Calculations on Fm-3m MgO(100) on I-42d CuAlTe2(001) with r²SCAN+rVV10 with HSE06 band edges yield a ΔE$_{v}$ (MgO relative to CuAlTe$_{2}$) of -0.663 eV and a ΔE$_{c}$ (MgO relative to CuAlTe$_{2}$) of 3.92 eV.